Compound; Space group; Functional; Formation energy from the elements [eV per atom]
Sn6B3O9BrCl2; R3; r²SCAN; -1.76